Relaxed structures from a DFT study of gaseous Mg(OiPr)2; name: diisopropoxomagnesium

They can include metastable forms and fragments. An ion may have rearranged or come apart. Learned potentials proposed many of the starting structures.

The neutral form of Mg(OiPr)2 (6 C, 14 H, 1 Mg and 2 O atoms, singlet), relaxed in ωB97X-D3(BJ):
23
pbc="F F F"
Mg 0.115 0.194 -0.03
C -2.732 2.843 -0.287
C -2.543 1.534 -1.055
C -3.704 0.57 -0.811
O -1.331 0.937 -0.711
H -1.887 3.524 -0.478
H -3.663 3.355 -0.582
H -2.776 2.643 0.797
H -2.525 1.776 -2.138
H -4.666 1.008 -1.123
H -3.55 -0.364 -1.373
H -3.77 0.321 0.262
C 3.843 -0.975 -0.004
C 2.725 -1.229 1.007
C 2.424 -2.721 1.146
O 1.574 -0.53 0.648
H 4.046 0.104 -0.088
H 3.546 -1.35 -0.999
H 4.777 -1.482 0.29
H 3.071 -0.859 1.995
H 3.312 -3.284 1.478
H 1.618 -2.883 1.88
H 2.096 -3.133 0.176

The cation of Mg(OiPr)2 (6 C, 14 H, 1 Mg and 2 O atoms, charge +1, doublet), relaxed in ωB97X-D3(BJ):
23
pbc="F F F"
Mg 0.127 0.057 -0.373
C -2.498 2.731 -0.211
C -2.565 1.55 -1.156
C -3.777 0.538 -0.779
O -1.488 0.748 -1.167
H -1.672 3.399 -0.504
H -3.432 3.31 -0.255
H -2.343 2.402 0.829
H -2.834 1.805 -2.205
H -4.678 1.163 -0.857
H -3.81 -0.293 -1.493
H -3.628 0.186 0.25
C 3.817 -0.914 0.037
C 2.657 -1.162 0.995
C 2.399 -2.647 1.219
O 1.486 -0.539 0.505
H 3.977 0.165 -0.11
H 3.611 -1.378 -0.943
H 4.751 -1.347 0.427
H 2.897 -0.694 1.967
H 3.283 -3.14 1.653
H 1.554 -2.795 1.909
H 2.166 -3.145 0.263

The anion of Mg(OiPr)2 (6 C, 14 H, 1 Mg and 2 O atoms, charge -1, doublet), relaxed in ωB97X-D3(BJ):
23
pbc="F F F"
Mg -0.207 -0.229 2.3
C -2.248 2.886 0.218
C -1.308 1.672 0.18
C -1.916 0.548 -0.676
O -1.021 1.243 1.46
H -1.794 3.689 0.822
H -2.461 3.28 -0.793
H -3.201 2.602 0.697
H -0.379 2.007 -0.348
H -2.121 0.876 -1.712
H -1.229 -0.312 -0.712
H -2.863 0.208 -0.221
C 2.232 -2.907 0.051
C 1.285 -1.697 0.06
C 2.01 -0.442 -0.45
O 0.758 -1.507 1.32
H 1.697 -3.802 0.406
H 3.075 -2.723 0.739
H 2.636 -3.111 -0.958
H 0.476 -1.921 -0.681
H 2.409 -0.576 -1.473
H 1.321 0.417 -0.455
H 2.85 -0.199 0.225
